DFT results

r2SCAN gives Ti2CuAl (P21/m, No. 11) (ε_[100] = +1.2%, uniaxial) a density of states within about 0.2 eV of the Fermi level of 0.699 states/eV per atom, an energy relative to the unstrained cell of 0.894 meV/atom and a uniaxial stress, positive in tension of 1.463 GPa. v2-sregTM predicts that Sr2FeTaO6 (P4/mmm, No. 123) (+3% equibiaxial strain in (001), other strain components zero) has a density of states within about 0.2 eV of the Fermi level of 0.195 states/eV per atom, a spin polarisation near the Fermi level of -55.66 % and a largest spin moment on one atom of 3.835 μB. HSE06 gives Mo4AgGeC2 (P-6m2) a density of states within about 0.2 eV of the Fermi level of 0.366 states/eV per atom, a shear modulus (Hill average) of 86.59 GPa, a Young's modulus (Hill average) of 228.0 GPa, an elastic constant C11 of 345.7 GPa, an elastic constant C12 of 120.8 GPa and an elastic constant C13 of 159.1 GPa. LDA predicts that Ti2VNi3 (R-3m, No. 166) (ε_[1-100] = +2%, uniaxial) has a density of states within about 0.2 eV of the Fermi level of 1.399 states/eV per atom. HSE12s+SOC gives TiIr (P4/mmm, No. 123) (-2.4% strain along the [001] axis, no transverse cell relaxation) a density of states within about 0.2 eV of the Fermi level of 0.619 states/eV per atom, a mean Fermi velocity of 5.368 10⁵ m/s and a uniaxial stress, positive in tension of -9.942 GPa. r2SCAN gives Zr4FeCu3 (Pmmm, No. 47) a density of states within about 0.2 eV of the Fermi level of 0.750 states/eV per atom, a spin polarisation near the Fermi level of 6.36 % and a largest spin moment on one atom of 1.619 μB. LAK predicts that A15 V3Au (+1.5% equibiaxial strain in (111), other strain components zero) has a density of states within about 0.2 eV of the Fermi level of 1.446 states/eV per atom. LDA+SOC gives Cu2IrAl3 (P4/mmm, No. 123) a density of states within about 0.2 eV of the Fermi level of 0.324 states/eV per atom. HSE06 gives ZnHg2SSe2 (P3m1, No. 156) (under an applied pressure of 1.5 GPa) a density of states within about 0.2 eV of the Fermi level of 0.293 states/eV per atom. rev-vdW-DF2 predicts that MoSnPtS6 (P3m1, No. 156) has a density of states within about 0.2 eV of the Fermi level of 0.190 states/eV per atom. HSE06 predicts that Hf2ZrCo (Cmc21, No. 36) has a density of states within about 0.2 eV of the Fermi level of 0.798 states/eV per atom. PBEsol gives CoNi3Pd4 (R3m) (on the lattice of CoNi3Cu4) a density of states within about 0.2 eV of the Fermi level of 1.243 states/eV per atom, a spin polarisation near the Fermi level of -57.76 % and a largest spin moment on one atom of 1.782 μB. PBEsol predicts that Zr5In2Ge (I4/mmm) (on the lattice of Zr5In2Sn) has a density of states within about 0.2 eV of the Fermi level of 0.888 states/eV per atom. BEEF-vdW gives Zr6SiAs2 (P-62m, No. 189) a density of states within about 0.2 eV of the Fermi level of 0.362 states/eV per atom. vdW-DF2 gives ZrCo3Ge4 (Pm, No. 6) a density of states within about 0.2 eV of the Fermi level of 0.638 states/eV per atom. MS1 predicts that CoCu7 (Fm-3m, No. 225) (remark: not the ground state) has a density of states within about 0.2 eV of the Fermi level of 0.332 states/eV per atom, a spin polarisation near the Fermi level of -10.21 % and a largest spin moment on one atom of 1.825 μB. vdW-DF3-opt1 gives Pd7Cd (Fm-3m, No. 225) a density of states within about 0.2 eV of the Fermi level of 1.456 states/eV per atom. r2SCAN-L predicts that Ba2Pt3CuSn4 (P-4m2, No. 115) (ε_[001] = +3%, uniaxial) has a density of states within about 0.2 eV of the Fermi level of 0.525 states/eV per atom. PBEsol predicts that Ag2CuAl5 (Cmmm, No. 65) ((010) plane strained biaxially by -2.25%) has a density of states within about 0.2 eV of the Fermi level of 0.339 states/eV per atom, an energy relative to the unstrained cell of 11.40 meV/atom and a mean in-plane stress, positive in tension of -5.252 GPa. PBEsol gives NpPt2 (Fd-3m, No. 227) a density of states within about 0.2 eV of the Fermi level of 2.313 states/eV per atom, a spin polarisation near the Fermi level of 87.83 %, a largest spin moment on one atom of 3.804 μB, a shear modulus (Hill average) of 88.85 GPa, a Young's modulus (Hill average) of 232.2 GPa and an elastic constant C11 of 300.1 GPa. AM05 gives ScP (P-6m2, No. 187) a density of states within about 0.2 eV of the Fermi level of 0.166 states/eV per atom, a mean Fermi velocity of 4.209 10⁵ m/s and an energy relative to the NiAs type structure of 198.6 meV/atom. mBEEF predicts that CaCoGe (P4/nmm, No. 129) (under an applied pressure of 3 GPa) has a density of states within about 0.2 eV of the Fermi level of 0.559 states/eV per atom. optB86b-vdW predicts that Zr2B3 (Cmcm, No. 63) has a density of states within about 0.2 eV of the Fermi level of 0.393 states/eV per atom. r2SCAN+D3(BJ)-ATM gives V4ZnC2As (P-6m2) a density of states within about 0.2 eV of the Fermi level of 0.507 states/eV per atom. PBEsol predicts that Y2Ni2CGe2 (C2/m) (at 4 GPa) has a density of states within about 0.2 eV of the Fermi level of 0.707 states/eV per atom. LAK predicts that MoNi2Zn (P4/mmm, No. 123) has a density of states within about 0.2 eV of the Fermi level of 0.666 states/eV per atom and a mean Fermi velocity of 3.826 10⁵ m/s. r2SCAN gives SrTlB2O6 (R-3) a density of states within about 0.2 eV of the Fermi level of 0.483 states/eV per atom. PBEsol+SOC gives TaCo (Pm-3m, No. 221) (remark: not the ground state) a density of states within about 0.2 eV of the Fermi level of 1.039 states/eV per atom, a largest spin moment on one atom of 1.380 μB and a largest orbital moment on one atom, in size of 0.111 μB. HSE06 predicts that W2B (I4/mcm, No. 140) (-2.25% strain along the [001] axis, no transverse cell relaxation) has a density of states within about 0.2 eV of the Fermi level of 0.444 states/eV per atom, an energy relative to the unstrained cell of 12.20 meV/atom and a uniaxial stress, positive in tension of -14.65 GPa. HSE06 gives Pd4AuNiSn4 (Pm, No. 6) (remark: doubtful) a density of states within about 0.2 eV of the Fermi level of 0.335 states/eV per atom. r2SCAN predicts that GdAgAl4Ge2 (R-3m, No. 166) has a density of states within about 0.2 eV of the Fermi level of 0.193 states/eV per atom, a spin polarisation near the Fermi level of 6.87 % and a largest spin moment on one atom of 7.141 μB. PBEsol predicts that D022 VAl3 (+2% equibiaxial strain in (110), other strain components zero) has a density of states within about 0.2 eV of the Fermi level of 0.263 states/eV per atom, a mean Fermi velocity of 1.976 10⁵ m/s, an energy relative to the unstrained cell of 11.49 meV/atom and a mean in-plane stress, positive in tension of 6.150 GPa.